Computed values

Within DFT-r2SCAN, orthorhombic Li₂PbGeS₃Se (Cmm2, #35) (Cm-ordered, unlike-pair fraction 44%) is found to have a mean electron mass of 0.41 m_e.
Within DFT-PBEsol, a 2D sheet of ZrSnS₂Se₂ (remark: doubtful) is found to have a work function of 6.1 eV.